Simulation summary

TiGeSi$_{2}$O$_{8}$ in P3m1, No. 156 by DFT-r2SCAN → computed electronic band gap 4.91 eV
AgH$_{4}$SbO$_{4}$ in P2/m, No. 10 by PBE+D3(BJ) → volume 10.8 A^3/atom
LiFe$_{6}$Ga$_{4}$ in R$\bar{3}$m, No. 166, (0001) in-plane biaxial strain of -4.5%, no out-of-plane cell relaxation by DFT-PBEsol → average nearest-neighbor distance 2.370 Å, shortest Fe–X distance (X in the first shell) 2.333 Å, longest Fe–X distance (X = first-shell neighbor) 2.683 Å
Ge2SbGaTe5 in P3m1, -2% biaxial strain in the (0001) plane by rev-vdW-DF2 → unit-cell edge length a 4.110 Å, lattice parameter c 17.07 Å, crystallographic density D$_{x}$ 6.479 g/cm3, average nearest-neighbor distance 2.904 Å, shortest Sb–X distance (X in the first shell) 2.987 Å, longest Sb–X distance (X = first-shell neighbor) 3.168 Å